Computed values

DFT (r2SCAN) gives interstitial H at the C core of the Frank partial of vacancy type in SiC [#186] (4H, 1/4[0001] Burgers vector, ⟨11-20⟩ line, (0001) fault, lowest core configuration found, one defect per 12.3 Å of dislocation line) a dNN(H), bulk, q = +1 of 1.11 angstrom and a q_Löwdin(H), bulk, defect charge +1 of 0.26 e.
optB88-vdW//rev-vdW-DF2 gives the Al(C₂H₅)₃ + ScI₃ → Al(C₂H₅)₃I + ScI₂ reaction with all species adsorbed on Al/Sc-terminated Al₃Sc(111) (remark: the same calculation in rev-vdW-DF2 missed its lab check) a ΔE‡ from the separately adsorbed reactants of 1.29 eV.
DFT (PBEsol) predicts that the hcp Ru(0001) / 12.3 F atoms per nm² / hcp Ru(0001) junction (listed from the bottom up, close-packed rows parallel) (remark: the same calculation in r2SCAN missed its lab check; an idealized interface) has a work of separation at the weakest cut of 1.32 J m-2.
rev-vdW-DF2//r²SCAN+rVV10 predicts that the reaction HF(g) → HF(surface, split or whole) on rearranged F-bearing amorphous SiO₂ surface at an adsorbed HF coverage of 2.8 nm⁻² (cell area 1.45 nm²) (remark: not checked against measurements; a rebuilt layer, which a real surface needn't reach; one patch of a glass that a learned potential made) has a coverage-averaged reaction energy, 0 → this coverage of -0.69 eV and a mean ΔE_rxn from 1.4 nm⁻² up to this coverage of -0.54 eV.